formula	system	method	remark	Xe 3d5/2 core-level binding energy (CLBE, Fermi-level reference, aligned to one measured peak) [eV]
clean Cu(100)	Xe atom (bonded to Cu of the surface) of reacted XeF2 (split into Xe (on Cu) and 2 × F (on Cu)), surface coverage 0.99 nm⁻²	r2SCAN ΔSCF on r2SCAN+rVV10 geometries	its lab check passed, but had no case like this; other products may be lower	670.17